Computed values

With B3LYP-D4/C-PCM, we obtain for the reaction intermediate for cleavage of the Ga–O bond in Ga(OH)₂(H₂O)-OGa(OH)₂(H₂O) (Ga₂O₃ cluster model) by NH₃ in aqueous solution (3 further explicit waters, etchant at 1 mol/L, a path on which the metal first binds the new group; at this point: with the bond whole and a new group other than water on the metal) an angle between the new bond and the bond to the leaving group of 89 degrees.